{"formula": "4H-SiC", "case": "silicon–vacancy defect pair (Si(C)–V(C)), 4H polytype, charge +1, spin 1/2, on the quasi-cubic site of C and the quasi-cubic site of C, about C1 symmetry", "xc": "DFT-HSE06", "net spin on all the C atoms [electrons]": 0.34, "net spin on all the Si atoms [electrons]": 0.66}